{"compound": "monoclinic Ta3Se4", "space_group": "C2/m, monoclinic", "method": "PET-OMat-S (machine-learned potential)", "bulk modulus [GPa]": 100}